Calculated properties

Within DFT-r2SCAN, Co substituting for Ni in YNiIn2 (Cmcm) (1 out of 8) is found to have a substitution energy of 0.85 eV.
Within DFT-HSE06, Cs2Cu2ZrTe4 (C222) is found to have a calculated widest gap near the Fermi level of 2.007 eV and a calculated gap between filled and empty levels of 2.007 eV.